Calculated properties

formula & space group & method & result \\
\hline
Y2MgVO6 & C2/m & r²SCAN+U & nearest-neighbour V–O distance 1.89 Å; nearest-neighbour Mg–O distance 2.00 Å; nearest-neighbour Y–O distance 2.25 Å \\
ZnNi$_{8}$P$_{2}$ & No. 2 & r²SCAN & nearest-neighbour Ni–P distance 2.18 Å; nearest-neighbour Ni–Zn distance 2.45 Å \\
AuSc$_{3}$ & No. 71 & r²SCAN & nearest-neighbour Sc–Au distance 2.83 Å \\
InVCl4 & C2/c & r²SCAN+U+rVV10 & nearest-neighbour V–Cl distance 2.34 Å; nearest-neighbour In–Cl distance 3.01 Å \\
Ba$_{2}$Pd$_{4}$Ge$_{3}$Bi & No. 115 & r²SCAN & nearest-neighbour Pd–Ge distance 2.57 Å; nearest-neighbour Pd–Bi distance 2.77 Å; nearest-neighbour Ba–Pd distance 3.43 Å \\
Pd$_{2}$YbSi & No. 62 & r²SCAN & nearest-neighbour Pd–Si distance 2.48 Å; nearest-neighbour Yb–Si distance 2.94 Å \\
Cu2HgSnS4 & Pmn21 & r²SCAN & nearest-neighbour Cu–S distance 2.30 Å; nearest-neighbour Sn–S distance 2.44 Å; nearest-neighbour Hg–S distance 2.56 Å \\
Rb2LiAgF6 & Fm-3m & r²SCAN & nearest-neighbour Li–F distance 2.08 Å; nearest-neighbour Ag–F distance 2.09 Å; nearest-neighbour Rb–F distance 2.95 Å \\
Fe$_{3}$Mn$_{5}$Ca$_{2}$Sr$_{6}$O$_{24}$ & No. 3 & r²SCAN+U & nearest-neighbour Fe–O distance 1.89 Å; nearest-neighbour Mn–O distance 1.89 Å; nearest-neighbour Ca–O distance 2.49 Å; nearest-neighbour Sr–O distance 2.56 Å \\
SrCoPdAl5 & Imm2 & r²SCAN & nearest-neighbour Co–Al distance 2.24 Å; nearest-neighbour Pd–Al distance 2.39 Å; nearest-neighbour Sr–Pd distance 3.33 Å \\
Ni$_{2}$Sc$_{6}$As & No. 71 & r²SCAN & smallest nickel–nickel separation d$_{min}$ 2.45 Å; nearest-neighbour Sc–Ni distance 2.49 Å; nearest-neighbour Sc–As distance 2.75 Å \\
K3Cu2MgF9 & P4/mmm & r²SCAN & nearest-neighbour Mg–F distance 1.99 Å; nearest-neighbour Cu–F distance 2.00 Å; nearest-neighbour K–F distance 2.82 Å \\
TiNb2Ru5B2 & P4/mbm & r²SCAN & nearest-neighbour Ru–B distance 2.17 Å; nearest-neighbour Ti–Ru distance 2.59 Å; nearest-neighbour Nb–B distance 2.63 Å \\
Ag$_{4}$CaCl$_{6}$ & No. 8 & r²SCAN+rVV10 & nearest-neighbour Ag–Cl distance 2.55 Å; nearest-neighbour Ca–Cl distance 2.75 Å \\
Zn$_{2}$Ba$_{3}$Si$_{2}$ & No. 12 & r²SCAN & smallest silicon–silicon separation d$_{min}$ 2.46 Å; nearest-neighbour Zn–Si distance 2.54 Å; nearest-neighbour Ba–Zn distance 3.31 Å \\
CoMg$_{6}$Te$_{2}$ & No. 189 & r²SCAN & nearest-neighbour Mg–Co distance 2.61 Å; nearest-neighbour Mg–Te distance 3.02 Å \\
HfSm$_{2}$S$_{5}$ & No. 62 & r²SCAN & nearest-neighbour Hf–S distance 2.53 Å; nearest-neighbour Sm–S distance 2.86 Å \\
CuZrF$_{6}$·4H$_{2}$O & No. 14 & r²SCAN+rVV10 & nearest-neighbour O–H distance 0.98 Å; nearest-neighbour H–F distance 1.67 Å; nearest-neighbour Cu–O distance 1.96 Å; nearest-neighbour Zr–F distance 1.99 Å \\
ScAg5 & P-62m & r²SCAN & smallest silver–silver separation d$_{min}$ 2.90 Å; nearest-neighbour Sc–Ag distance 2.92 Å \\
Hg2F5 & P-1 & r²SCAN & nearest-neighbour Hg–F distance 2.08 Å \\
MnCdK$_{2}$Br$_{6}$ & No. 14 & r²SCAN+U+rVV10 & nearest-neighbour Mn–Br distance 2.68 Å; nearest-neighbour Cd–Br distance 2.76 Å; nearest-neighbour K–Br distance 3.24 Å \\
Al$_{2}$NiCo & No. 123 & r²SCAN & nearest-neighbour Co–Al distance 2.45 Å; nearest-neighbour Ni–Al distance 2.49 Å \\
Cr3Ga & Fm-3m & r²SCAN & smallest chromium–chromium separation d$_{min}$ 2.60 Å; nearest-neighbour Cr–Ga distance 2.60 Å \\
Al$_{9}$Ni$_{2}$Ba & No. 191 & r²SCAN & nearest-neighbour Ni–Al distance 2.28 Å; nearest-neighbour Ba–Al distance 3.54 Å \\
GaSr$_{2}$Ge$_{3}$ & No. 8 & r²SCAN & nearest-neighbour Ga–Ge distance 2.51 Å; smallest germanium–germanium separation d$_{min}$ 2.54 Å; nearest-neighbour Sr–Ge distance 3.17 Å \\
Mn$_{2}$Li$_{3}$O$_{5}$ & No. 2 & r²SCAN+U & nearest-neighbour Mn–O distance 1.90 Å; nearest-neighbour Li–O distance 2.01 Å \\
Sc2Mg2Pd3 & R-3m & r²SCAN & nearest-neighbour Mg–Pd distance 2.70 Å; nearest-neighbour Sc–Pd distance 2.71 Å \\
C$_{15}$H$_{22}$O & No. 4 & r²SCAN+rVV10 & nearest-neighbour C–H distance 1.08 Å; nearest-neighbour C–O distance 1.23 Å; smallest carbon–carbon separation d$_{min}$ 1.33 Å \\
SnTaTi$_{6}$ & No. 38 & r²SCAN & nearest-neighbour Ti–Ta distance 2.85 Å; smallest titanium–titanium separation d$_{min}$ 2.86 Å; nearest-neighbour Ti–Sn distance 2.89 Å \\
MoCa$_{2}$Na$_{3}$O$_{6}$ & No. 12 & r²SCAN+U & nearest-neighbour Mo–O distance 1.93 Å; nearest-neighbour Ca–O distance 2.31 Å; nearest-neighbour Na–O distance 2.36 Å \\
Al$_{2}$In$_{5}$Ti$_{4}$ & No. 10 & r²SCAN & smallest aluminum–aluminum separation d$_{min}$ 2.58 Å; nearest-neighbour Ti–Al distance 2.74 Å; nearest-neighbour In–Al distance 2.80 Å; nearest-neighbour Ti–In distance 2.95 Å \\
Fe2Co & Cmcm & r²SCAN & nearest-neighbour Fe–Co distance 2.45 Å \\